Formula, Space group, Case, Method, Remark, Result
SiH3(NMe2) adsorbed on bare InP(110), -, "molecular adsorption, coverage 0.68 nm⁻²", ωB97M-V//r²SCAN+rVV10, the same calculation in r2SCAN+rVV10 missed its lab check, adsorption energy (negative if bound) -1.16 eV
La5Cu4P4O4Cl2, "I4/mmm, no. 139", relaxed using the r2SCAN functional, LAK + Boltzmann transport with a constant mean free path, "the same calculation in r2SCAN missed its lab check; a component's sign depends on the scattering that is assumed; may not be converged; so anisotropic that a polycrystal's value can lie far from the mean; numerically unsure, as it hardly conducts in one direction", "ordinary low-field Hall coefficient R_H for B ∥ a at 295 K (negative for electrons) 72.8 ×10⁻¹⁰ m³/C; low-field ordinary Hall coeff. (295 K, B ∥ c, n-type negative) 7.73 ×10⁻¹⁰ m³/C; direction-averaged ordinary low-field Hall coefficient R_H at 295 K (negative for electrons) 51.1 ×10⁻¹⁰ m³/C"
amorphous SiO2 with one OH group to six Si (modelled as Si36O75H6), -, one H2O molecule, r²SCAN+rVV10, not checked against measurements; the glass is a bond-switching model, "solution energy at the most stable site (relative to the free gas, negative if bound, median of 5 cells) -0.79 eV; median solution energy over 5 cells with zero-point correction (most favourable site in each, relative to the free gas, negative if bound) -0.67 eV"
hafnium nitride, "Fm-3m, no. 225", "vacancy-mediated manganese diffusion, Hf-substitutional, in a pair with V_Hf, rich limits at Δμ_i = 0 or zero vacancy formation energy, whichever is reached first, without other compounds", optB86b-vdW on r²SCAN geometries, the same calculation in r2SCAN missed its lab check; diffusion in real samples may be far faster, activation energy for diffusion including vacancy formation in the hafnium-rich limit 5.03 eV; activation energy for diffusion including vacancy formation in the nitrogen-rich limit 3.37 eV
bare Pt(111), -, "reaction Ru(chd)(CO)3 → Ru(chd)(CO)2* + CO* (Ru(chd)(CO)3 = tricarbonyl(1,3-cyclohexadiene)ruthenium), 1.07 nm² cell", optB88-vdW//r²SCAN+rVV10, not checked against measurements; its electronic state is in doubt, "E(adsorbed products) − E(separated reactants), with the surface annealed -3.57 eV"
Ni substituting for S in free-standing monolayer 2H-WS2, -, -, r²SCAN+rVV10, not checked against measurements, formation energy when neutral (from fcc Ni and α-S) 3.70 eV
NbAs, I41md, -, PBEsol on rescaled r²SCAN geometries, not checked against measurements, bulk ballistic G/A along [100] (T = 300 K) 0.0543 ×10¹⁵ S/m²
interstitial H near the interface of amorphous HfO2 on amorphous SiO2, -, "0.4 Å into the amorphous SiO2 from interface 2, bonded to 1 O at charge +1, bonded to 1 Si at charge -1, Fermi level at the VBM of amorphous HfO2, against H2 molecules", HSE, one site in one model; not checked against measurements, formation energy (q = +1) -3.34 eV
V-doped 2H-WS2 (P63/mmc) with 2% of W sites substituted (3.7×10²⁰ cm⁻³), -, "layered bulk, neutral dopants in a periodic supercell, undoped r2SCAN+rVV10 lattice parameters, without SOC", LAK on r²SCAN+rVV10 geometries, not checked against measurements, "energy of the VBM above the Fermi level for the undoped host at the same hole concentration, assuming rigid bands 0.277 eV; density of states at the Fermi energy for a rigid-band model of the pristine host with equal hole density 2.1e+21 per eV per cm³"
amorphous indium gallium zinc oxide with an atomic ratio of In:Ga:Zn = 1:1:2, -, "O atom (neighbours Ga at 1.84 Å (which has 4 O), Zn at 1.92 Å (4 O), Zn at 1.94 Å (4 O); H at 2.15 Å; 2.15 Å from the defect) at interstitial H (charge 0; as H on metal; nearest metals Zn at 1.7 Å, Ga at 2.0 Å, Zn at 2.3 Å, Ga at 2.5 Å and Ga at 3.4 Å)", LAK on r²SCAN geometries, a learned potential made the glass; the structure isn't a minimum in HSE06; this form is never the stable one in HSE06, s-channel spin population in the atom's projector augmented-wave sphere 0.008 electrons; p contribution to the atom's net spin in its projector augmented-wave (PAW) sphere 0.201 electrons
amorphous-phase Ga2O3, -, "Ga atom (neighbours O at 1.80, 1.82, 1.83 and 1.85 Å; nearest metal Ga at 3.01 Å; 4.52 Å from the defect) at interstitial H (charge 0; as unbonded H; nearest metals Ga at 2.4 Å, Ga at 2.7 Å, Ga at 2.8 Å, Ga at 2.9 Å and Ga at 3.0 Å)", HSE06 on r²SCAN geometries, a learned potential made the glass; this form is never the stable one in HSE06, s-channel spin population in the atom's projector augmented-wave sphere 0.001 electrons; p contribution to the atom's net spin in its projector augmented-wave (PAW) sphere 0.002 electrons; d component of the site-projected spin magnetisation (PAW sphere) 0.000 electrons
"NH2/NH-terminated β-Si3N4(0001) (6.0 NH2 nm⁻², 6.0 NH nm⁻²)", -, "reaction N-H* + Ti(NMe2)4 → N-Ti(NMe2)3* + HNMe2 (first ligand exchange), 1.50 nm² slab cell", transition-state theory on ωB97M-V//r²SCAN+rVV10, r2SCAN+rVV10 missed its lab check on barriers, log10 of the rate constant in s⁻¹ from the adsorbed state at 100 °C -4.2; log10 of the rate constant in s⁻¹ from the adsorbed state at 200 °C -0.6; log10 of the rate constant in s⁻¹ from the adsorbed state at 300 °C 1.7; log10 of the rate constant in s⁻¹ from the adsorbed state at 400 °C 3.4